Computed values

r2SCAN ΔSCF on r2SCAN+rVV10 geometries run on bare AlN (101̄0) substrate, surface Al atom (bonded to 3 N, and to C of the adsorbate; 0.1 Å above the adsorbate-free surface's top heavy atom) beside intact adsorbed AlEt3, coverage 1.08 × 10¹⁴ cm⁻² (remark: its lab check passed, but had no case like this; partly dissociated, with a bond stretched by over 18%; at best metastable, as a reacted form is lower) finished: Al 2p3/2 CLS relative to the substrate component = 0.59 eV, Al 2p3/2 initial-state shift vs. the substrate line = 0.53 eV, final-state (screening) contribution to the Al 2p3/2 binding energy shift from the substrate line = 0.06 eV
HSE06 ΔSCF on r2SCAN+rVV10 geometries run on hydroxylated α-Al2O3(0001), with 15.3 bridging OH per nm², Al atom (in C4H13AlNO; bonded to H, O and N, and to 3 O of the surface) of the adsorbed product of the step O-AlH2(NEtMe2)* + H2O → O-AlH(OH)(NEtMe2)* + H2 (earlier: AlH3(NEtMe2) binds at O-H and loses H as H2), coverage 0.73 per nm² (remark: not checked against measurements; the product may have lower forms) finished: core-level Al 2p3/2 binding-energy shift (relative to Al bonded to 3 H and N in gaseous AlH3(NEtMe2)) = -1.05 eV